First-principles data

1. decomposition of surface-bound CH$_3$OH to surface-bound CH$_2$OH and H on Mo(321) with 9.0 coadsorbed CO per nm², 1.11 nm² of surface per periodic cell: RPBE//rev-vdW-DF2 (remark: the layer has a lower arrangement that the search missed; the search may have missed a lower arrangement of the layer) activation barrier from the adsorbed reactant 1.82 eV, energy of the transition state less that on the clean surface, both relative to the gas 1.17 eV
2. reaction Ni(CH2CHCH2)(Cp)* → Ni(CH2CCH2)(Cp)* + H* on Ni-terminated δ-Ni2Si(100) (axes b < a < c) precovered with 7.6 H per nm², 1.05 nm² of surface per periodic cell: RPBE//rev-vdW-DF2 (remark: the layer rearranges into a higher form than its reference, and a lower one may exist; an adsorbate's ring lies on the surface, and has nearly left its metal; the surface itself rearranges; only an estimate, as no saddle converged; the reactant is unbound in this method, so this means little) activation barrier from the adsorbed reactant 1.03 eV
3. the reaction CH3OH* → CH2OH* + H* on Ru(0001) precovered with 5.9 CO per nm², 1.02 nm² cell: RPBE//rev-vdW-DF2 activation barrier from the adsorbed reactant 1.02 eV, reverse activation barrier from the separately adsorbed products 0.69 eV, energy of the transition state less that on the clean surface, both relative to the gas 0.20 eV
4. Mo(NH$_3$)P(PF$_3$)$_2$* → Mo(NH$_3$)P(PF$_3$)* + PF$_3$* on the Mo/N-terminated β-Mo$_2$N(001) surface: r²SCAN+rVV10//rev-vdW-DF2 (remark: the same calculation in rev-vdW-DF2 missed its lab check; only an estimate, as no saddle converged) activation barrier from the adsorbed reactant 1.20 eV
5. the reaction Rh(hfac)(CO)2* → Rh(CF3C(O)CC(CF3)O)(CO)2* + H* on Rh(111) precovered with 23.5 B per nm², 1.57 nm² cell, hfac: hexafluoroacetylacetonate: RPBE//rev-vdW-DF2 (remark: the surface itself rearranges; the layer has a lower arrangement that the search missed; the barrier may be too high, as the path starts above the reactants' lowest state; the layer rearranges into a higher form than its reference, and a lower one may exist; the search may have missed a lower arrangement of the layer; only an estimate, as no saddle converged) activation barrier from the adsorbed reactant 2.14 eV
6. NO* → N* + O* on Al-terminated NiAl(100): r²SCAN+rVV10//rev-vdW-DF2 (remark: the same calculation in rev-vdW-DF2 missed its lab check) activation barrier from the adsorbed reactant 0.05 eV
7. reaction Ti(N(CH3)2)3(Cp)* → Ti(cyclo[CCHCHCHCH])(N(CH3)2)3* + H* on Si-terminated C54-TiSi2(111) precovered with 7.7 CH3 per nm², 1.82 nm² of surface per periodic cell: r²SCAN+rVV10//rev-vdW-DF2 (remark: the same calculation in rev-vdW-DF2 missed its lab check on clean surfaces' barriers; the surface itself rearranges; an adsorbed state may be short-lived; the barrier may be too high, as the path starts above the reactants' lowest state; the layer rearranges into a higher form than its reference, and a lower one may exist) activation barrier from the adsorbed reactant 2.81 eV
8. CH$_3$OH* → CH$_2$OH* + H* step on the (111) facet of Ir precovered with 1.9 hfac per nm², 1.61 nm² cell, hfac: hexafluoroacetylacetonate: r²SCAN+rVV10//rev-vdW-DF2 (remark: the same calculation in rev-vdW-DF2 missed its lab check on clean surfaces' barriers) activation barrier from the adsorbed reactant 0.98 eV, reverse activation barrier from the separately adsorbed products 0.98 eV